First-principles data

Within r2SCAN meta-GGA, orthorhombic PbGe2Si5 (space group Pmm2) is found to have a distance from germanium to the furthest atom in its first coordination sphere of 2.425 Å. monoclinic LaY3Ge2Mo2O16 (space group C2) (-1.5% biaxial strain in the (010) plane) was studied in r2SCAN meta-GGA, where its distance from germanium to the furthest atom in its first coordination sphere equals 1.788 Å and its out-of-plane strain ε⊥ for the (010) orientation equals 1.310 %. Within r2SCAN meta-GGA, Zr2Ti4GeAs2 (space group Amm2) is found to have a distance from germanium to the furthest atom in its first coordination sphere of 3.069 Å. antiperovskite Sr3GeO (space group Pnma) (at 2 GPa) was studied in r2SCAN meta-GGA, where its distance from germanium to the furthest atom in its first coordination sphere equals 3.527 Å and its ΔV/V0 equals -3.680 %.